Calculated properties

- Pd$_{3}$CuAl$_{4}$ (R3), (01$\bar{1}$2) facet, outermost layer Pd (out of PdAl), subsurface Al, Al, PdAl and Pd: r2SCAN E$_{vac}$ − E$_{F}$ 4.32 eV
- CeMgGa (P$\bar{6}$2m), (0001) facet, outermost layer Mg$_{3}$Ga$_{2}$, subsurface Ce$_{3}$Ga: r2SCAN E$_{vac}$ − E$_{F}$ 3.73 eV